Calculated properties

We ran hybrid DFT (HSE06) on N replacing O near the interface of an amorphous HfO₂ layer on amorphous InGaZn₄O₇ (0.8 Å into the amorphous InGaZn4O7 from interface 2, at a site bonded to 1 Hf + 1 In + 2 Zn) (remark: one site in one model; one charge is only metastable; the glass itself may hold the carrier; includes a wider rearrangement of the stack; not converged with the cell's size; this method missed its lab check) and found that its (+4/+3) charge transition level above the a-InGaZn₄O₇ VBM is 2.48 eV, its conduction band minimum of amorphous InGaZn₄O₇ minus the (+4/+3) charge transition level is 0.00 eV, its (+4/+3) charge transition level above the a-HfO₂ VBM is 2.50 eV and its conduction band minimum of amorphous HfO₂ minus the (+4/+3) charge transition level is 3.06 eV.